r2SCANh run on Ba2SnPoO6 (R-3, No. 148) finished: magnetic moment = 0.0 μB/atom
r2SCAN run on H2SiO2 (R-3m, No. 166) finished: magnetic moment = 0.0 μB/atom